First-principles data

Task: estimate the r2SCAN+rVV10 result for a surface Si atom (bonded to 3 N, and to N of the adsorbate; 0.2 Å below the adsorbate-free surface's top heavy atom; one of 2 alike) beside reacted SiH2(NHtBu)2 (split into C8H19N2Si (on N and Si), H (on Si) and 2 × H (on N)) on adsorbate-free β-Si3N4(0001) (0.67 nm⁻² coverage) (remark: the surface is metastable, as it has a lower form; other products may be lower).
Answer: shortest bond length Si-N 1.74 Å, longest bond length Si-N 1.78 Å and bond length Si-N (to the adsorbate) 1.71 Å